Crystal & Symmetry & System & Theory & Result \\
\hline
Al4BSbAs4 & Imm2, No. 44 & - & PBE0@PBE & calculated band gap 2.30 eV \\
Ta2NbSi6 (001) surface & C222, No. 21 & d_slab = 19.7 Å & DFT-PBEsol & surface energy 2.66 J/m2 \\